Computed values

We ran r²SCAN+rVV10 on Ni₂SbTe (P6̄m2) and found that its magnetic moment per atom is 0.00 μB/atom.

We ran r²SCAN+rVV10 on SrTiN₂ (P4/nmm) and found that its magnetic moment per atom is 0.00 μB/atom.

When TaSn₂ (Fddd) is calculated with r2SCAN, the magnetic moment per atom is 0.00 μB/atom.

When Cd₃BeSe₄ (P4̄3m) is calculated with r²SCAN+rVV10, the magnetic moment per atom is 0.00 μB/atom.